Q: What does PBE give for In2GaAlS6 [P-6m2] (remark: doubtful: the gap is so narrow that the bands may be crossed or inverted)?
A: The calculated band gap is 0.07 eV.

Q: What does PBEsol give for In4N3As [Pmm2] (at 20 GPa)?
A: The near-Fermi-level density of states (DOS, window half-width ≈ 0.2 eV) is 0.099 states/eV per atom.